Simulation summary

| formula | symmetry | case | method | remark | result |
|---|---|---|---|---|---|
| Ru5Al6 | C2/m | neutral Al vacancy (6-fold site), 33-atom cell | PBEsol | doubtful: it relaxed to a cell whose proportions differ from the given one's by over 8% | density of states within about 0.4 eV of the Fermi level 0.815 states/eV per atom |
| Ni3PtFe4 | P4/mmm, #123 | Pd at the Ni position (site 1 of 3), substituted fraction x = 1/12 | r2SCAN | - | density of states within about 0.4 eV of the Fermi level 0.620 states/eV per atom; spin polarisation near the Fermi level -55.96 %; net spin moment of the cell 56.43 μB; largest spin moment on one atom 3.091 μB |
| PtLaGe2 | P21/m, #11 | neutral Ge vacancy (4-fold site), simulation box of 32 atoms | r2SCAN | - | density of states within about 0.4 eV of the Fermi level 0.409 states/eV per atom |
| GaCu4Y | Cmmm, #65 | - | HSE06 | - | density of states within about 0.4 eV of the Fermi level 0.366 states/eV per atom |
| PtNb2S4Se2 | C2/m | - | rVV10 | - | density of states within about 0.4 eV of the Fermi level 0.185 states/eV per atom |
| Zr2PtPdGa2 | P-6m2 | neutral Ga vacancy (next to 3 Pt), 36-atom cell | r2SCAN | - | density of states within about 0.4 eV of the Fermi level 0.658 states/eV per atom |
| Zr5Ge4 | P63/mcm, #193 | Mo at the Zr position (8-fold site), substituted fraction x = 1/20 | optB88-vdW | - | density of states within about 0.4 eV of the Fermi level 0.444 states/eV per atom |
| NiIr4Ca2P3 | P-4m2, #115 | neutral Ca vacancy, simulation box of 30 atoms | LDA | - | density of states within about 0.4 eV of the Fermi level 0.576 states/eV per atom |
| Al2Cu4TiSc | P4/mmm, #123 | - | LDA | - | density of states within about 0.4 eV of the Fermi level 0.331 states/eV per atom |
| RuCo2Ni3Al6 | I4mm | neutral Co vacancy (14-fold site), 24-atom cell | HISS | - | density of states within about 0.4 eV of the Fermi level 0.186 states/eV per atom; spin polarisation near the Fermi level -0.45 %; net spin moment of the cell 4.097 μB; largest spin moment on one atom 1.577 μB |
| MoNbTa2Se8 | Imm2, #44 | neutral Ta vacancy, simulation box of 24 atoms | HSE06 | - | density of states within about 0.4 eV of the Fermi level 0.316 states/eV per atom |
| CuAu6Pd | P4/mmm, #123 | - | vdW-DF3-opt1 | - | density of states within about 0.4 eV of the Fermi level 0.319 states/eV per atom |
| GaFe3 | Pm-3n, #223 | Pb at the Ga position, substituted fraction x = 1/8 | PBEsol | - | density of states within about 0.4 eV of the Fermi level 0.740 states/eV per atom; spin polarisation near the Fermi level -13.06 %; largest spin moment on one atom 2.246 μB |
| Mo5NbTi2 | I4/mmm, #139 | neutral Mo vacancy (next to 2 Mo, 2 Nb and 4 Ti), simulation box of 32 atoms | PBEsol | - | density of states within about 0.4 eV of the Fermi level 1.005 states/eV per atom |
| Ti5Pt3 | Cmmm | Pd substituting for Pt (next to 4 Pt and 8 Ti), 1 in 12 | LDA | - | density of states within about 0.4 eV of the Fermi level 1.337 states/eV per atom |
| BaPtAl6 | P4/mmm | neutral Ba vacancy, 32-atom cell | PBEsol | - | density of states within about 0.4 eV of the Fermi level 0.343 states/eV per atom |
| Ga2NiBa | Cmcm, #63 | Cu at the Ni position, substituted fraction x = 1/8 | r²SCAN+rVV10 | - | density of states within about 0.4 eV of the Fermi level 0.527 states/eV per atom |
| Ni3CuO4 | Fmmm, #69 | - | PBEsol | - | density of states within about 0.4 eV of the Fermi level 0.502 states/eV per atom; energy of mixing from CuO and NiO in the P42/mmc structure 0.779 meV/atom |
| Ir2Rh3NiPt | P-1 | - | r2SCAN | - | density of states within about 0.4 eV of the Fermi level 1.304 states/eV per atom; energy of mixing from Ir2Rh3Pt2 and Ir2Rh3Ni2 in the C2/m structure -0.955 meV/atom |
| AuPd2Si4 | R-3m, #166 | neutral Si-on-Au antisite defect, simulation box of 28 atoms | LDA | - | density of states within about 0.4 eV of the Fermi level 0.321 states/eV per atom |
| Cu8Ni4Sr | C2/m, #12 | Zn at the Ni position, substituted fraction x = 1/8 | PBEsol | - | density of states within about 0.4 eV of the Fermi level 0.575 states/eV per atom |
| L21 Fe2MnSi | - | Pd at the Si position, substituted fraction x = 1/8 | PBEsol | - | density of states within about 0.4 eV of the Fermi level 0.933 states/eV per atom; spin polarisation near the Fermi level 67.28 %; net spin moment of the cell 20.47 μB; largest spin moment on one atom 2.387 μB |
| NiCr2B2 | P4/mbm, #127 | C at the B position, substituted fraction x = 1/16 | PBEsol | - | density of states within about 0.4 eV of the Fermi level 0.732 states/eV per atom |
| CoNi2Sb | P4/mmm | neutral Sb vacancy, 32-atom cell | PBEsol | - | density of states within about 0.4 eV of the Fermi level 1.059 states/eV per atom; spin polarisation near the Fermi level -28.38 %; net spin moment of the cell 6.425 μB; largest spin moment on one atom 1.078 μB |
| Zr2NaAsTe2 | R-3m, #166 | - | rev-vdW-DF2 | - | density of states within about 0.4 eV of the Fermi level 0.322 states/eV per atom |
| rock-salt titanium(IV) carbide | - | Ca at the Ti position, substituted fraction x = 1/16 | PBEsol | - | density of states within about 0.4 eV of the Fermi level 0.227 states/eV per atom |
| NiV2S4 | P-1 | Ti substituting for V, 1 in 10 | r2SCAN | - | density of states within about 0.4 eV of the Fermi level 0.676 states/eV per atom |
| Ti4SnSiN2 | P-6m2 | As substituting for N, 1 in 8 | r²SCAN+SOC | - | density of states within about 0.4 eV of the Fermi level 0.589 states/eV per atom |
| Ta2TiHfGe2 | I4mm, #107 | - | HSE06 | - | density of states within about 0.4 eV of the Fermi level 0.379 states/eV per atom |
| Cd4Pt2Ba | P42/mnm, #136 | Li at the Cd position, substituted fraction x = 1/16 | r2SCAN | - | density of states within about 0.4 eV of the Fermi level 0.357 states/eV per atom |
| Ta2EuO6 | P4/mmm, #123 | neutral Li interstitial defect, simulation box of 36 atoms | PBEsol | - | density of states within about 0.4 eV of the Fermi level 0.918 states/eV per atom; spin polarisation near the Fermi level 84.51 %; net spin moment of the cell 27.44 μB; largest spin moment on one atom 6.687 μB |
| NaPoSe2 | I41/amd, #141 | - | PBEsol | - | density of states within about 0.4 eV of the Fermi level 0.206 states/eV per atom |